Simulation summary

Formula; Space group; Case; Theory; Remark; Result
hydroxylated anatase TiO2(001), with 4.7 terminal OH per nm²; -; "surface O atom (bonded to H and Ti, and to Ti of the adsorbate; 0.5 Å above the adsorbate-free surface's top heavy atom) beside the adsorbed product of the step O-TiCl3* + H2O → O-TiCl2(OH)* + HCl (earlier: TiCl4 binds at O-H and loses Cl as HCl), coverage 0.78 per nm²"; HSE06 ΔSCF on r2SCAN+rVV10 geometries; "its lab check passed, but had no case like this; the real surface's full reconstruction is left out; the product may have lower forms"; "O 1s binding energy (referenced to the vacuum level of the adsorbate-free surface, calibrated to one measured line) 537.73 eV; binding energy offset of the oxygen 1s photoemission peak from the substrate's own peak 1.97 eV"
W (110), bare; -; "bis(cyclopentadienyl)dimethylhafnium adsorbed on a full inhibitor layer of butylphosphonic acid (bound by BuPO3H2 → PC4H10O3* + ½ H2; 5.4 per nm²), supercell area of 1.48 nm²"; transition-state theory on rev-vdW-DF2//r2SCAN+rVV10; "not checked against measurements; with estimated vibrations"; decadic logarithm of the molecular desorption rate constant in s⁻¹ at 150 °C 12.8
In2O3 in the amorphous phase; -; "In atom (bonded to 5 O; 3.71 Å from the defect) at an O vacancy (charge +2; the missing O was bonded to 3 In; nearest metals In at 2.5 Å, In at 2.7 Å, In at 2.8 Å, In at 2.9 Å and In at 3.6 Å)"; HSE06 on r2SCAN geometries; "such values missed their lab check, which had only other elements; a learned potential made the glass"; indium-115 quadrupolar coupling C_Q 238 MHz
InGaZnO4 in the amorphous phase; -; "O atom (neighbours Ga at 1.97 Å (which has 4 O), Ga at 1.99 Å (4 O), Ga at 2.02 Å (4 O), Zn at 2.20 Å (5 O); 2.43 Å from the defect) at an O vacancy (charge +2; the missing O was bonded to 1 Ga and 2 Zn; nearest metals Zn at 1.9 Å, Ga at 2.1 Å, Zn at 2.6 Å, Zn at 2.8 Å and Zn at 3.3 Å)"; LAK with a full core hole on r2SCAN geometries; "such values missed their lab check; a learned potential made the glass"; "change in oxygen K-edge X-ray absorption onset energy from that of the same atom without the defect 0.25 eV; shift of the intensity-weighted mean energy of the O K-edge absorption vs. the same atom with the defect absent -0.03 eV"
isolated system of one neutral nickel atom and one neutral bromine atom; -; lowest-energy electronic solution found, classical scattering integral over the repulsive part of the pair potential, energy as ECM; scalar-relativistic LDA; not checked against measurements; "transport cross-section σtr at E = 100 eV 3.57 Å²; transport cross-section σtr at E = 300 eV 2.31 Å²; transport cross-section σtr at E = 1000 eV 1.29 Å²; transport cross-section σtr at E = 3000 eV 0.660 Å²"
GaSb; F-43m, No. 216; perfect 0° (screw) dislocation, Burgers vector 1/2⟨110⟩, line along ⟨110⟩, core structure: shuffle set, in the middle of a six-membered ring, dipole array with cores 21 Å apart; HSE06 on r2SCAN geometries; this method missed its lab check; "E_HOMO − E_VBM(bulk), with bulk Eg = 0.78 eV 0.15 eV; energy of the lowest empty state with respect to the top of the bulk valence band, at a bulk energy gap of 0.78 eV 0.54 eV"
a-SiO2 with a surface OH coverage of 4.1 per nm²; -; "dimethylbis(methylcyclopentadienyl)hafnium adsorbed on a full inhibitor layer of (dimethylamino)trimethylsilane (bound by SiMe3(NMe2) + H* → SiC3H9* + C2H7N; 2.8 per nm²), supercell area of 1.45 nm²"; transition-state theory on ωB97M-V//r2SCAN+rVV10; "not checked against measurements; one patch of a glass that a learned potential made; the slab has a lower form; with estimated vibrations"; "decadic logarithm of the molecular desorption rate constant in s⁻¹ at 150 °C 10.8; decadic logarithm of the molecular desorption rate constant in s⁻¹ at 250 °C 12.3"
one bromine atom incorporated on the aluminum sublattice of RhAl at 4.3 Å below the Al/Rh-terminated (110) face; -; -; BEEF-vdW on rescaled rev-vdW-DF2 geometries; the same calculation in rev-vdW-DF2 missed its lab check on pure metals; substitution energy ΔE_sub (Br source: HBr gas minus 0.5 H2, Al sink: solid Al) 6.08 eV
θ-Al2O3; C2/m; interstitial H, charge 0, spin 1/2, about Cs symmetry, nucleus: Al with 6 O at 1.85 to 2.01 Å, 4.01 Å from the atom with the most spin, mean of 2 alike; r2SCAN on HSE06 geometries; "this charge is never the stable one; the isotropic part lacks core polarization"; "isotropic component of the aluminum-27 hyperfine interaction 18.0 MHz; axial part b of the aluminum-27 hyperfine interaction (A∥ = A_iso + 2b) 1.34 MHz"
gaseous HfCl3(NC4H8); -; name: trichloro(pyrrolidino)hafnium; r2SCAN-D4//ωB97X-D3(BJ); not checked against measurements; "vertical IP 8.69 eV; AIE 8.01 eV; adiabatic electron affinity EA_ad 0.60 eV; negative-ion vertical detachment energy 1.68 eV"
a-HfO2 with a surface OH coverage of 6.7 per nm²; -; "reaction O-H* + Ru(EtCp)2 → O-Ru(EtCp)* + EtCpH (Ru(EtCp)2 = bis(ethylcyclopentadienyl)ruthenium) at a full inhibitor layer of 3-hexyne (bound by hexyne + H* → C6H11*; 2.5 per nm²), less one molecule per cell,, A = 1.19 nm², P = 10 Pa"; transition-state theory on ωB97M-V//r2SCAN+rVV10; "not checked against measurements; from a constrained structure, not a true saddle; one patch of a glass that a learned potential made; with estimated vibrations"; log10 of the probability of reaction per gas-surface collision at 250 °C -20.4
β-Si3N4; P63/m; P migration by the interstitial mechanism, path: the lowest for long-range travel along one line, charge +1; r2SCAN meta-GGA; not checked against measurements; migration barrier 0.21 eV